First-principles data

amorphous HfO2 with 6.7 F per nm², reaction Mo(CO)6 → Mo(CO)5* + CO, 1.19 nm² cell by r²SCAN+rVV10 (remark: one patch of a glass that a learned potential made; the slab has a lower form) -> Bader charge of the reacting F atom at the transition state -0.79 e, Bader charge of the reacting Mo atom at the transition state 1.45 e, Bader charge of the reacting C atom at the transition state 1.03 e
clean Mo(110), reaction MoF6 → MoF5* + F* at a full inhibitor layer of acetylacetone (enol) (bound by Hacac → C5H7O2* + ½ H2; 3.3 per nm²), supercell area of 1.54 nm² by r²SCAN+rVV10 -> Bader charge of the reacting F atom at the transition state -0.78 e
TiN(111) surface with 1 ML of F at the lattice positions of the next N layer, reaction F* + Hf(NEtMe)4 → NEtMe* + HfF(NEtMe)3 (Hf(NEtMe)4 = tetrakis(ethylmethylamido)hafnium), supercell area of 0.93 nm² by r²SCAN+rVV10 (remark: a structure isn't fully relaxed; crowded by its periodic images) -> Bader charge of the reacting F atom at the transition state -0.78 e, Bader charge of the reacting Hf atom at the transition state 2.46 e, Bader charge of the reacting N atom at the transition state -1.15 e
clean W(110), reaction WF6 → WF5* + F* at a full inhibitor layer of acetylacetone (enol) (bound by Hacac → C5H7O2* + ½ H2; 2.7 per nm²), less one molecule per cell,, supercell area of 1.48 nm² by r²SCAN+rVV10 (remark: an unconfirmed saddle) -> Bader charge of the reacting F atom at the transition state -0.72 e